Calculated properties

Within ωB97M-V/SMD//B3LYP-D4 with no outer waters, aqueous [Ru(C2H6O2)(H2O)4]³⁺ (octahedral, doublet, ligand bound by 2 alcohol OH, protonated at coordinated alcohol O ×2; ligand, in any protonation state: ethylene glycol) is found to have a Ru IAO atomic charge of 1.44 e, an intrinsic atomic orbital charge on the ethylene glycol ligand of 0.53 e, an average intrinsic atomic orbital (IAO) charge per coordinated water molecule of 0.26 e, an IAO charge on the most positive H of 0.460 e and a spin population ρ_s(Ru) of 0.92.
[Ru(C2H4N4)(OH)(H2O)4]²⁺ dissolved in water (octahedral, doublet, ligand bound by 1 ring N, protonated at ring N; ligand, in any protonation state: 3-amino-1,2,4-triazole) was studied in ωB97M-V/SMD//B3LYP-D4 with no outer waters, where its Ru IAO atomic charge equals 1.30 e, its intrinsic atomic orbital charge on the 3-amino-1,2,4-triazole ligand equals 0.42 e, its IAO partial charge of the OH ligand equals -0.46 e, its average intrinsic atomic orbital (IAO) charge per coordinated water molecule equals 0.19 e, its IAO charge on the most positive H equals 0.447 e and its spin population ρ_s(Ru) equals 0.83.
aqueous [Ru(OH)(H2O)5]⁺ (octahedral, singlet) was studied in ωB97M-V/SMD//B3LYP-D4 with no outer waters, where its Ru IAO atomic charge equals 0.91 e, its average intrinsic atomic orbital (IAO) charge per coordinated water molecule equals 0.16 e, its IAO partial charge of the OH ligand equals -0.69 e and its IAO charge on the most positive H equals 0.433 e.
the uncharged aqueous species [Ru(OH)3(H2O)3] (octahedral coordination, spin doublet) was studied in ωB97M-V/SMD//B3LYP-D4 with no outer waters, where its Ru IAO atomic charge equals 1.30 e, its average intrinsic atomic orbital (IAO) charge per coordinated water molecule equals 0.15 e, its IAO group charge averaged over the hydroxide ligands equals -0.58 e, its IAO charge on the most positive H equals 0.436 e and its spin population ρ_s(Ru) equals 0.87.
Within ωB97M-V/SMD//B3LYP-D4 with no outer waters, [RuF5(OH)]²⁻ in aqueous solution (octahedral triplet, two unpaired electrons) is found to have a Ru IAO atomic charge of 1.87 e, a mean IAO partial charge on the F ligands of -0.67 e, an IAO partial charge of the OH ligand of -0.52 e, an IAO charge on the most positive H of 0.379 e and a spin population ρ_s(Ru) of 1.68.
the monocation [Ru(C4H5NO4)(H2O)3]⁺ in water solution (octahedral, doublet, ligand bound by 1 amine N and 2 carboxyl O; ligand, in any protonation state: iminodiacetate) was studied in ωB97M-V/SMD//B3LYP-D4 with no outer waters, where its Ru IAO atomic charge equals 1.31 e, its intrinsic atomic orbital charge on the iminodiacetate ligand equals -0.91 e, its average intrinsic atomic orbital (IAO) charge per coordinated water molecule equals 0.20 e, its IAO charge on the most positive H equals 0.450 e and its spin population ρ_s(Ru) equals 0.91.
the monocation [Ru(C3H4N2)(OH)(H2O)4]⁺ in water solution (octahedral, singlet, ligand bound by 1 ring N, protonated at ring N; ligand, in any protonation state: imidazole) was studied in ωB97M-V/SMD//B3LYP-D4 with no outer waters, where its Ru IAO atomic charge equals 0.86 e, its intrinsic atomic orbital charge on the imidazole ligand equals 0.24 e, its average intrinsic atomic orbital (IAO) charge per coordinated water molecule equals 0.15 e, its IAO partial charge of the OH ligand equals -0.68 e and its IAO charge on the most positive H equals 0.431 e.
[Ru(HO2)(OH)4(H2O)]- (solvent: water) (octahedral, triplet, ligand bound by 1 O, protonated at O; ligand, in any protonation state: peroxide) was studied in ωB97M-V/SMD//B3LYP-D4 with no outer waters, where its Ru IAO atomic charge equals 1.63 e, its IAO fragment charge of the HO2 ligand equals -0.59 e, its IAO group charge averaged over the hydroxide ligands equals -0.55 e, its q_IAO(H2O ligand) equals 0.15 e, its IAO charge on the most positive H equals 0.436 e and its spin population ρ_s(Ru) equals 1.59.